TaNb2N3 (Imm2), neutral V(Ta) defect, 24-atom cell
functional: hybrid DFT (HSE06)
D(E) averaged from about 0.4 eV below to about 0.4 eV above EF: 0.190 states/eV per atom

TiV3 (P4/nmm), (100) slab, 8.9 Å film
functional: vdW-DF-C09
remark: doubtful: it includes the strain energy of another functional's geometry
surface energy per unit area: 2.75 J/m²

Rh2Al5 (P63/mmc), Zn(Al) defect (next to 8 Al and 4 Rh), 1 in 20
functional: hybrid DFT (HSE06)
D(E) averaged from about 0.4 eV below to about 0.4 eV above EF: 0.188 states/eV per atom

V2CrCo (P4/mmm)
functional: SCAN+rVV10
magnetic moment per atom: 0.28 Bohr magnetons per atom

Ta2Ni3 (P4/nmm), (110) slab, 4.4 Å film
functional: r2SCAN+rVV10
work function φ: 4.69 eV

YNi2Cu4 (I4/mmm), (101) slab, 11.3 Å film
functional: DFT (r2SCAN)
work function φ: 4.61 eV

RhPt4 (R-3m), (10-11) surface, 9.5 Å film
functional: PET-OMAD-S (machine-learned potential)
surface energy per unit area: 2.07 J/m²

YWN3 (C2/m)
functional: DFT-PBEsol
ΔEf: -1.05 eV atom⁻¹

RbUAuSe3 (Cmcm)
functional: r2SCAN+SOC
remark: doubtful: the run may have ended in a false, metastable or unconverged electronic or spin state
D(E) averaged from about 0.4 eV below to about 0.4 eV above EF: 0.342 states/eV per atom
maximum absolute m_orb over all atomic sites: 1.035 μB

BeZnS2 (I-42d)
functional: PET-OMat-S+D3(BJ) (machine-learned potential)
atomic volume: 16.5 A^3/atom

Fr3Cu3Sb2 (R-3m)
functional: DFT (r2SCAN)
atomic volume: 36.8 A^3/atom

AlB2 (P6/mmm), Ir(Al) defect, 1 in 24
functional: PET-OMat-S (machine-learned potential)
substitution energy: 0.44 eV

La2Pt8NiPd (P-6m2)
functional: PET-OMat-S (machine-learned potential)
speed of sound (shear waves, polycrystal): 2.195 km s⁻¹
θD^el: 276.3 K

Sn2PtS3Se3 (P3m1), Ga(Sn) defect (site 1 of 2), 12.5% Ga
functional: r2SCAN+D3(BJ)
remark: doubtful: the moment doesn't fit the electron count, so bands are partly filled on this k-mesh
net μ_spin per cell: 0.588 μB
largest on-site spin moment: 0.055 μB

WNi6Ga (P4/mmm), Si(Ga) defect, 1 in 4
functional: r2SCAN+SOC
D(E) averaged from about 0.4 eV below to about 0.4 eV above EF: 0.709 states/eV per atom

Ga3Al3NAs5 (Pm), neutral Ga vacancy (site 3 of 3), 24-atom cell, from the pure elements
functional: r2SCAN-L
remark: doubtful: it includes the strain energy of another functional's geometry
formation energy E_f: 3.22 eV

InPS2Se2 (C2), (100) surface, 14.7 Å film
functional: hybrid DFT (HSE06)
calculated Eg (direct): 2.657 eV

CdAs2 (P41212), (100) slab, 8.4 Å film
functional: DFT (r2SCAN)
surface energy per unit area: 0.64 J/m²

Ga6PAs2Sb3 (Cm), neutral Ga vacancy (next to 2 As and 2 Sb), 36-atom cell, from the pure elements
functional: DFT (r2SCAN)
remark: doubtful
formation energy E_f: 2.56 eV

MgCd2HgTe4 (P3m1)
functional: hybrid DFT (HSE06)
calculated largest Eg near the Fermi energy: 1.141 eV
calculated ε(lowest unoccupied) − ε(highest occupied): 1.141 eV

FeSn, (10-11) film, about 8 Å thick, with In for the outermost Sn
functional: PBEsol+DMFT
max. long-lived d moment (PM state): 2.129 μB
maximum equal-time d-shell moment: 2.476 μB

IrRh7 (Fm-3m)
functional: DFT-PBEsol
D(E) averaged from about 0.4 eV below to about 0.4 eV above EF: 1.304 states/eV per atom

IrRhNiAl3 (P3m1), neutral V(Ir) defect, 36-atom cell
functional: DFT (LDA)
D(E) averaged from about 0.4 eV below to about 0.4 eV above EF: 0.453 states/eV per atom

La6ZnIn (I4/mmm), (100) surface, 7.9 Å film
functional: DFT-PBEsol
work function φ: 3.02 eV